Simulation summary

At the HSE06 hybrid DFT level, the complex formed by P replacing Si and C replacing N (P_Si–C_N) in β-silicon nitride (space group P63/m) (charge -1, spin 1/2, on the N site with 3 Si at a mean 1.74 Å, about Cs symmetry, nucleus: Si with 4 N at 1.71 to 1.75 Å, 2.91 Å from the atom with the most spin, mean of 2 alike) (remark: this charge is never the stable one; the isotropic part lacks core polarization) shows an isotropic part of the ²⁹Si hyperfine tensor of -12.2 MHz and a ²⁹Si anisotropic hyperfine parameter b (with A∥ = a + 2b) of -0.46 MHz.
According to HSE06-D3(BJ)//r²SCAN+rVV10, the reaction HfI4 → HfI3* + I* on amorphous MoO3 with 4.1 OH per nm² (a model of molybdenum's native oxide) (1.46 nm² cell) (remark: not checked against measurements; one patch of a glass that a learned potential made; the path is probably at a poor site) has an adsorbed-product state energy with respect to the isolated reactants of -1.40 eV.
According to r²SCAN+rVV10, a top Hf atom (originally bonded to 6 O) carrying 3 acnac (the surface has 3 H on its O atoms; acnac = 4-iminopent-2-en-2-olate) on bare monoclinic HfO2(-111) (1.31 nm² cell) (remark: a state may be metastable; crowded by its periodic images) has a Bader charge of the Hf atom of 2.70 e, a total Bader charge of the ligands of -2.13 e, an outward atomic displacement of Hf of 1.48 angstrom, a shortest Hf–surface bond length of 1.97 angstrom and a number of unbroken bonds between the Hf atom and the surface of 3.
At the r²SCAN with HSE06 band edges level, interstitial Fe in wurtzite AlN (space group P63mc) (remark: a lower state may be missing) shows a maximum stable charge state, q_max of 3 e.
At the ωB97M-V//r²SCAN+rVV10 level, H2O adsorbed on a full inhibitor layer of (dimethylamino)trimethylsilane (bound by SiMe3(NMe2) + H* → SiC3H9* + C2H7N; 2.7 per nm²) on a-Al2O3 (7.2 OH/nm²) (1.11 nm² supercell) (remark: r2SCAN+rVV10 missed its lab check on layers' densities and losses; one patch of a glass that a learned potential made; the slab has a lower form) shows a molecular adsorption energy (negative if bound) of -0.89 eV.
According to transition-state theory on optB88-vdW//r²SCAN+rVV10, the reaction Si-H* + Hf(NEtMe)4 → Si-NEtMe* + HfH(NEtMe)3 (Hf(NEtMe)4 = tetrakis(ethylmethylamido)hafnium) on Si(100)-(2×1):H with one H per dimer atom (1.18 nm² surface unit cell, gas-phase pressure of 10 Pa) (remark: r2SCAN+rVV10 missed its lab check on sticking probabilities; a higher saddle may lie on the way; an unconfirmed saddle; crowded by its periodic images; from a constrained structure, not a true saddle; with estimated vibrations) has a log10(net TOF / s⁻¹) at 150 °C, without competing reactions of -4.9, a log10(net TOF / s⁻¹) at 250 °C, without competing reactions of -4.9, a log10(net TOF / s⁻¹) at 350 °C, without competing reactions of -4.8 and a log10(net TOF / s⁻¹) at 450 °C, without competing reactions of -4.8.
At the r²SCAN+rVV10//rev-vdW-DF2 level, the fragmentation of surface-bound Al(CH3CH(CH2)CH3)(acac) into Al(CH3CH(CH2)CH3) and acetylacetonate adsorbates on Al3Sc(111) terminated by aluminum and scandium (acac: acetylacetonate) (remark: this method puts whole depositions too far uphill) shows a reaction energy with each species adsorbed separately of 0.11 eV.
At the scalar-relativistic r²SCAN level, the Ga + Sn system (two neutral atoms in free space) (lowest electronic state found, classical scattering, repulsive part of the potential, Ga projectile on a stationary Sn target, lab-frame energy) (remark: not checked against measurements) shows a Sn at 159 eV of 330 eV Å², a Sn at 476 eV of 641 eV Å², a Sn at 1587 eV of 1180 eV Å² and a Sn at 4762 eV of 1860 eV Å².
At the harmonic transition-state theory on RPBE//rev-vdW-DF2 level, H transfer from H2O2* to Me-amd* to form HMe-amd* and OOH* on Cu(111) (HMe-amd: N,N'-dimethylacetamidine, Me-amd: N,N'-dimethylacetamidinate) shows a 300 °C reverse rate constant per site at unit coverages, log10(k/s⁻¹) of 9.1.
At the rev-vdW-DF2 level, cleavage of chlorine from surface-bound AlCl3, with AlCl2 and Cl both staying adsorbed, on Al3Ti(110) terminated by aluminum (remark: this method missed its lab check) shows an Ea from the adsorbed reactant of 0.24 eV and an Ea,app (from the gas-phase reactant) of -1.82 eV.
At the r²SCAN+rVV10//rev-vdW-DF2 level, adsorbed Ta(NH2)(HF)F2 on ε-TaN(10-11) (N termination) (remark: the same calculation in rev-vdW-DF2 missed its lab check; some starts fell apart, so it may be short-lived) shows a formation energy referenced to solid Ta and gas-phase HF, NH3 and H2 of -5.95 eV.
At the optB88-vdW//rev-vdW-DF2 level, W(110) with adsorbed WHOCl3 (remark: the same calculation in rev-vdW-DF2 missed its lab check; some starts fell apart, so it may be short-lived) shows a formation energy referenced to solid W and gas-phase HCl, H2O and H2 of -5.54 eV.